Calculated properties

- amorphous oxide of In and Zn in the atomic ratio 2:1, hydroxyl's O at interstitial H (charge +1): HSE06 on r2SCAN geometries (remark: such values missed their lab check; a learned potential made the glass; some sites aren't minima in HSE06; some sites include a lasting rearrangement of the glass) size of the quadrupole coupling C_Q of ¹⁷O (mean over the 10 sites where it's bonded to 3 In) 5.41 MHz, size of the quadrupole coupling C_Q of ¹⁷O (mean over the 3 sites where it's bonded to 1 In and 1 Zn) 6.19 MHz, size of the quadrupole coupling C_Q of ¹⁷O (mean over the 4 sites where it's bonded to 1 In and 2 Zn) 5.02 MHz
- HfF4(100), reaction Hf(NH2)2* + 2 F* → Hf vacancy + HfF2(NH2)2(g) at a top Hf atom (originally bonded to 6 F), 1.52 nm² cell: ωB97M-V//r2SCAN+rVV10 (remark: not checked against measurements) desorption energy of the etch product 4.44 eV
- wurtzite AlN (space group P63mc), B on Al's site next to C on N's site, charge +2, spin 1/2, about Cs symmetry, nucleus: Al with 4 N at 1.88 to 1.93 Å, 4.97 Å from the atom with the most spin, mean of 2 alike: PBEsol on HSE06 geometries (remark: the isotropic part lacks core polarization) isotropic ²⁷Al hyperfine coupling a 5.42 MHz, axial ²⁷Al hyperfine coupling b (A∥ = a + 2b) 0.63 MHz
- individual Mg adatom at the Cu(111) B-step with triangular microfacets: RPBE (remark: the same calculation in r2SCAN+rVV10 missed its lab check on barriers) hopping barrier on the upper terrace 0.020 eV, hopping barrier along the step's foot 0.165 eV, barrier for descending the step by a hop, from its upper edge 0.353 eV, Ehrlich-Schwoebel barrier by a hop (descent saddle less terrace saddle) 0.340 eV, barrier for descending the step by exchange, from its upper edge 0.231 eV, Ehrlich-Schwoebel barrier by exchange (descent saddle less terrace saddle) 0.218 eV